Simulation summary

Compound	Theory	Remark	Energy of the highest point on the proposed path relative to the reactants adsorbed separately [eV]
W(110) surface reaction step Al(CH3)2(s) + WCl6(s) → Al(CH3)2Cl(s) + WCl5(s), with (s) denoting an adsorbed surface species	RPBE//rev-vdW-DF2	no saddle was found on the path; further bonds break past the saddle	0.03
surface reaction Mo(NH2)I2(ads) + H(ads) → Mo(NH2)I(ads) + HI(ads) on Mo/N-terminated β-Mo2N(001)	RPBE//rev-vdW-DF2	the program warned about an electronic state; no saddle, and the path may rise further	1.77
reaction Ti(N(CH3)2)2Cl2* + SiI3* → Ti(N(CH3)2)2Cl* + SiClI3* on Si/Ti-terminated C54-TiSi2(131) (axes a < b < c)	optB88-vdW//rev-vdW-DF2	the same calculation in rev-vdW-DF2 missed its lab check; close to its periodic image, so may depend on the cell's size; the barrier may be far too high, as the top wasn't joined to the reactant; no saddle, as the path falls straight to the products; a reactant or product has no intact minimum	1.38